Simulation summary

Q: What does PBEsol give for AuBa2CuO4 (P4/mmm) (remark: doubtful)?
A: The density of states within about 0.2 eV of the Fermi energy is 0.636 states/eV per atom.

Task: estimate the PBEsol result for MnNi7 (Fm-3m) (-0.75% biaxial strain in the (001) plane).
Answer: density of states within about 0.2 eV of the Fermi energy 1.247 states/eV per atom, spin polarisation of the electronic states near the Fermi level -54.19 %, largest local magnetic moment (spin contribution) 3.141 μB, energy relative to the unstrained structure 1.118 meV atom⁻¹ and mean in-plane stress σ_∥ (positive = tensile) -2.211 GPa

Task: estimate the HSE06 result for CuGa2Pd (Fm-3m).
Answer: density of states within about 0.2 eV of the Fermi energy 0.166 states/eV per atom and Fermi-surface average of v_F 14.90 10⁵ m/s

Q: What does MS0 give for As2CaMn2 (P2_1/m)?
A: The density of states within about 0.2 eV of the Fermi energy is 0.534 states/eV per atom, the spin polarisation of the electronic states near the Fermi level is -9.01 % and the largest local magnetic moment (spin contribution) is 3.413 μB.

Task: estimate the WC result for Rh3Sn (Pm-3m).
Answer: density of states within about 0.2 eV of the Fermi energy 1.097 states/eV per atom, Fermi-surface average of v_F 3.137 10⁵ m/s and E − E(P63/mmc) 22.57 meV atom⁻¹

Q: What does PBEsol give for BaMg (Pm-3m)?
A: The density of states within about 0.2 eV of the Fermi energy is 0.845 states/eV per atom, the Fermi-surface average of v_F is 4.948 10⁵ m/s, the VRH shear modulus G is 12.59 GPa, the Hill Young's modulus E_H is 30.63 GPa, the elastic tensor component C11 is 26.71 GPa and the elastic tensor component C12 is 13.66 GPa.

Q: What does AM05 give for AuGaMg4 (I422) (on the lattice of Mg4CuGa)?
A: The density of states within about 0.2 eV of the Fermi energy is 0.384 states/eV per atom.

Q: What does r2SCAN give for AuGa2 (C2/c) (on the lattice of AuSn2)?
A: The density of states within about 0.2 eV of the Fermi energy is 0.405 states/eV per atom.

Task: estimate the vdW-DF3-opt1 result for GaRhV6 (Pm-3).
Answer: density of states within about 0.2 eV of the Fermi energy 1.112 states/eV per atom

Q: What does HSE12+SOC give for As2CaCoRu (I-4m2) (remark: doubtful: it relaxed to a cell whose proportions differ from the given one's by over 8%)?
A: The density of states within about 0.2 eV of the Fermi energy is 0.217 states/eV per atom.

Task: estimate the HSE06 result for NbV (Fd-3m) (remark: doubtful: a missing or small moment may come from starting with too little spin, or none).
Answer: density of states within about 0.2 eV of the Fermi energy 1.206 states/eV per atom and Fermi-surface average of v_F 5.003 10⁵ m/s

Q: What does SCAN+rVV10 give for CFe2Ga2Y (P4/mmm)?
A: The density of states within about 0.2 eV of the Fermi energy is 0.495 states/eV per atom.